Calculated properties

Calculations on Cl migration by the interstitial mechanism in TiAl3 (space group I4/mmm) with PBEsol on rescaled r2SCAN geometries (remark: not checked against measurements) yield a migration barrier for diffusion within the (001) plane (without zero-point energy) of 0.42 eV and a migration barrier for diffusion within the (001) plane (with zero-point energy from r2SCAN) of 0.39 eV.